Simulation summary

- Au (Fm-3m), dissolved Sc: optB86b-vdW on r2SCAN geometries (remark: the same calculation in r2SCAN missed its lab check on differences between solutes) equilibrium activation energy of diffusion by vacancies, from its most stable site 1.55 eV
- hexagonal Re (P63/mmc), dissolved Zn: PBEsol on r2SCAN geometries (remark: the same calculation in r2SCAN missed its lab check on differences between solutes) equilibrium activation energy of diffusion by vacancies, from its most stable site 5.12 eV
- cubic W (Pm-3n), dissolved Bi: RPBE on r2SCAN geometries (remark: the same calculation in r2SCAN missed its lab check on differences between solutes) equilibrium activation energy of diffusion by vacancies, from its most stable site 5.46 eV